Computed values

Task: estimate the LDA (VWN) result for a (10-10) film of Li3LaBi2 (about 12 Å thick) (remark: doubtful: the gap is so narrow that the bands may be crossed or inverted).
Answer: calculated E_g 0.1 eV

Task: estimate the TPSS result for MoW3S12 [P4].
Answer: harmonic average of the effective mass of holes over crystal directions 1.669 m0

Task: estimate the MACE-MPA-0 (machine-learned potential) result for KNaTeO3 [P3] (remark: doubtful: the cell and its end members may not have kept one structure).
Answer: ΔH_mix relative to K2TeO3 (P-3) and Na2TeO3 (P-3) 20.97 meV per atom

Q: What does PBE give for Bi substituting for Sn in Si2GeSn [P3m1] (1 in 9)?
A: The substitution energy E_sub is 0.9 eV.

Q: What does HSE06 give for CaMg2Bi2 [No. 164]?
A: The calculated largest energy gap near the Fermi level is 1.105 eV and the calculated highest occupied to lowest unoccupied eigenvalue gap is 1.105 eV.

Q: What does PBEsol give for the (11-20) surface of In2PSb [R-3m] (7.9 Å film)?
A: The avg. NN distance r_NN is 2.716 Å, the slab thickness between the outermost nuclei is 6.036 Å and the shortest interatomic contact is 2.592 Å.

Task: estimate the CHGNet 0.3.0 (machine-learned potential) result for a (11-20) slab of InAlNSb [No. 156] (t_film = 7.8 Å).
Answer: surface formation energy 0.2 J m⁻²

Q: What does PBE+D3(BJ) give for a neutral Se monovacancy (site 3 of 3) in In3GaTeSe3 [No. 156] (calculated in a cell of 32 atoms)?
A: The average outward displacement of the defect's nearest neighbors is -0.283 Å and the largest displacement magnitude among host-lattice atoms is 0.285 Å.

Task: estimate the PBE result for a (10-10) slab of HfTaC2 [No. 166] (t_film = 4.6 Å).
Answer: electronic DOS in a window of about ±0.2 eV centered on the Fermi energy 0.575 states/eV per atom

Q: What does WC give for a (0001) slab of Ni2In3 [No. 164] (t_film = 5.3 Å) (remark: doubtful: it includes the strain energy of another functional's geometry)?
A: The surface formation energy is 1.1 J m⁻².

Q: What does HSE06 give for a (1 0 0) slab of Pb2SnSe2Te [No. 44] (t_film = 6.5 Å) (remark: doubtful: the step to a band edge, which was taken from another method's bands, may not hold here)?
A: The calculated E_g is 0.2 eV.

Task: estimate the PBE result for β-ZrSi (remark: doubtful: the average over energy may be far from the value at the Fermi level itself, and can even change the other way).
Answer: electronic DOS in a window of about ±0.4 eV centered on the Fermi energy 0.324 states/eV per atom

Q: What does PBEsol give for a (1 1 0) slab of CoNiSi2 [No. 25] (t_film = 4.3 Å)?
A: The surface formation energy is 1.5 J m⁻².

Task: estimate the r²SCAN+rVV10 result for a neutral Ga monovacancy (site 2 of 2) in Sc3Ga2AlN6 [No. 8] (calculated in a cell of 36 atoms).
Answer: largest single-site spin moment (m_max) 0.608 μ_B

Task: estimate the PBE result for a (1 0 0) slab of WCrSi4 [No. 65] (t_film = 6.7 Å) (remark: doubtful).
Answer: avg. NN distance r_NN 2.486 Å, slab thickness between the outermost nuclei 4.644 Å and shortest interatomic contact 2.423 Å

Q: What does RPBE give for a (1 0 0) slab of Zn6TeS2Se3 [No. 5] (t_film = 17.9 Å)?
A: The ionization potential is 5.4 eV.